Calculated properties

## Ag4 Au5 Cu1 (P4/mmm)
r²SCAN results
energy of formation: -0.07 eV per atom

## Mo1 Sb4 Zr1 (Cm)
r²SCAN results
electrons per atom (filled shells, Zr 4d): 3.2
band centre from the Fermi level (filled shells, Zr 4d): -2.16 eV
electrons per atom (filled shells, Mo 4d): 5.5
band centre from the Fermi level (filled shells, Mo 4d): -2.44 eV
electrons per atom (filled shells, Sb 5s): 1.6
band centre from the Fermi level (filled shells, Sb 5s): -9.57 eV

## Al1 F6 Pb1 Tl1 (Imma)
r²SCAN results
hole mass (along b): 1.4 m_e
hole mass (along a): 11 m_e
hole mass (along c): 12 m_e

## potassium dimolybdate (P-1)
r²SCAN results
gap slope with pressure: -40.8 meV/GPa
calculated gap slope with log volume: 1.25 eV
calculated least direct gap slope with log volume: 1.27 eV
hydrostatic bulk modulus: 30.7 GPa

## Al(OH)3 (P212121)
r²SCAN shifted to the HSE06 gap results
onset of direct absorption at 1 per μm: 7.96 eV
calculated onset above band gap: 0.07 eV
onset of direct absorption at 10 per μm: 8.60 eV
direct absorption at 589 nm: 0.00 per μm
efficiency of an ideal solar cell 0.5 μm thick by direct absorption: 0.0 %

## In2 Np1 O6 (P42/mnm)
r²SCAN+U results
energy of formation: -2.33 eV per atom

## Bi2 Rh2 V1 Y1 (Pmn21)
r²SCAN results
electrons per atom (filled shells, Y 4d): 2.1
band centre from the valence band top (filled shells, Y 4d): -2.22 eV
electrons per atom (filled shells, V 3d): 3.8
band centre from the valence band top (filled shells, V 3d): -1.69 eV
electrons per atom (filled shells, Rh 4d): 8.4
band centre from the valence band top (filled shells, Rh 4d): -2.66 eV

## Cs2CuF4 (Cmce)
r²SCAN shifted to the HSE06 gap results
onset of direct absorption at 1 per μm: 5.33 eV
calculated onset above band gap: 0.21 eV
onset of direct absorption at 10 per μm: 5.33 eV
direct absorption at 589 nm: 0.00 per μm
efficiency of an ideal solar cell 0.5 μm thick by direct absorption: 0.0 %

## Ba2 Cr1 O4 (P21/c)
r²SCAN+U results
mean Bader basin volume (Ba): 23.9 Å³
mean Bader basin volume (Cr): 8.2 Å³
mean Bader basin volume (O): 15.8 Å³

## Mg1 Pd2 Y3 (P4/mmm)
r²SCAN results
bulk modulus: 61 GPa

## Ga4 Pt6 Sr1 (P-6m2)
r²SCAN results
mean Bader basin volume (Sr): 16.7 Å³
mean Bader basin volume (Pt): 20.1 Å³
mean Bader basin volume (Ga): 11.7 Å³

## Al3 Co2 Ni1 Zr3 (P-62m)
r²SCAN results
remark: metallic, and in good metals electrons carry most of the heat
bulk over shear modulus: 1.96
longitudinal sound speed: 6.21 km/s
transverse sound speed: 3.42 km/s
mean sound speed: 3.81 km/s
Debye temperature: 453 K
minimum lattice thermal conductivity: 1.2 W/(m K)